* gaseous TaCl5(OH2), name: aquapentachlorotantalum: B2GP-PLYP-D3(BJ)//ωB97X-D3(BJ) (remark: not checked against measurements) vertical IE 10.69 eV, adiabatic ionization energy 9.78 eV, vertical EA 1.95 eV, adiabatic electron affinity E_ea 2.28 eV, anion vertical electron detachment energy (VEDE) 2.65 eV
* a-In-Zn-O (cation ratio In:Zn = 1:1), O atom (bonded to 1 In and 3 Zn; 2.59 Å from the defect) at an O vacancy holding one H (charge +1; as H on metal; the missing O was bonded to 1 In and 3 Zn; nearest metals Zn at 1.7 Å, In at 2.2 Å, Zn at 2.4 Å, Zn at 2.5 Å and In at 3.3 Å): r2SCAN (remark: such values missed their lab check; a learned potential made the glass) ¹⁷O quadrupolar coupling constant C_Q -3.55 MHz, EFG asymmetry parameter η 0.24
* low quartz (SiO2), point defect Bi_Si, chemical potentials referenced to the elemental phases: rev-vdW-DF2 with HSE06 band edges (remark: not converged with the cell's size; not checked against measurements) formation energy (E_F = E_g/2) 6.93 eV, thermodynamically stable charge state at E_F = E_VBM + E_g/2 -1 e
* wurtzite-structure (B4) CoO(0001) with 5.7 bridging OH per nm², standing in for the native oxide of cobalt, reaction Ru(tmm)(CO)3 → Ru(tmm)(CO)2* + CO (Ru(tmm)(CO)3 = tricarbonyl(trimethylenemethane)ruthenium) at a full inhibitor layer of acetylacetone (enol) (bound by Hacac + OH* → C5H7O2* + H2O; 2.8 per nm²), less one molecule per cell,, simulation cell cross-section 1.40 nm²: optB88-vdW//r2SCAN+rVV10 (remark: not checked against measurements; this method nearly closes the oxide's gap) final-state energy with products adsorbed, relative to reactants at infinite separation 0.21 eV, overall energy change of reaction from isolated reactants to isolated products 0.58 eV